YMg3P3 in P6_3/mmc / DFT (r2SCAN) / r2SCAN gap without the coupling 1.14 eV
C18H10Cl2N2O2 in P-1 / DFT (r2SCAN) / r2SCAN gap without the coupling 1.26 eV
Li2PtCl4 in P4/mmm / DFT (r2SCAN) / r2SCAN gap without the coupling 1.22 eV
C18H18Cl2N2 in P2_1/c / DFT (r2SCAN) / r2SCAN gap without the coupling 2.58 eV